Compound; Space group; Case; Theory; Remark; Result; experimental value
weberite calcium pyroantimonate; -; T = 300 K; DFT-r2SCAN; -; "median phonon MFP for thermal transport 14 nm; v_median of heat-carrying phonons 3.6 km s⁻¹; median τ of heat-carrying phonons 4.5 ps"; -
Ca₄SnSe₅; C2/m; electrons in the conduction band; r²SCAN with spin–orbit coupling; -; "Seebeck coefficient at 600 K and a carrier concentration of 1e+18 cm⁻³ -596 μV/K; Seebeck coefficient at 600 K and a carrier concentration of 1e+19 cm⁻³ -398 μV/K; Seebeck coefficient at 600 K and a carrier concentration of 1e+20 cm⁻³ -209 μV/K; Seebeck coefficient at 600 K and a carrier concentration of 1e+21 cm⁻³ -63 μV/K"; -
arsenic selenide; C2/m; -; r²SCAN and r²SCAN+rVV10; -; total (electronic + ionic) dielectric constant 62.2; As2Se3 (amorphous): static permittivity = 8.87 (298 K, at wavelength 10^8 um (about 3 MHz))
Ag₂Cr₂GeS₆; C2/m; -; DFT-r2SCAN; -; heat capacity per unit mass at constant volume and 298 K 0.418 J/(g K); -
CsCu₃O₂; P-3m1; -; DFT-r2SCAN; -; "average Cs vibrational frequency ωav 48 cm⁻¹; average Cu vibrational frequency ωav 175 cm⁻¹; average O vibrational frequency ωav 461 cm⁻¹"; -
AgCoS₂; R-3m; p-type transport; HSE06 with spin–orbit coupling; -; "Seebeck coefficient at 900 K and a carrier concentration of 1e+18 cm⁻³ 655 μV/K; Seebeck coefficient at 900 K and a carrier concentration of 1e+19 cm⁻³ 479 μV/K; Seebeck coefficient at 900 K and a carrier concentration of 1e+20 cm⁻³ 288 μV/K; Seebeck coefficient at 900 K and a carrier concentration of 1e+21 cm⁻³ 122 μV/K"; -
olivine-type Mg₂SiSe₄; -; -; DFT-r2SCAN; -; "Fröhlich effective mass for holes 0.87 m_0; electron effective mass in the Fröhlich model 0.50 m_0"; -
Pb3Zr2TiO9; P3m1; -; DFT-r2SCAN; signs depend on the cell's orientation; "Pockels tensor component r33 -13.6 pm/V; Pockels tensor component r51 -11.2 pm/V; Pockels tensor component r22 7.46 pm/V; Pockels tensor component r13 -5.04 pm/V"; -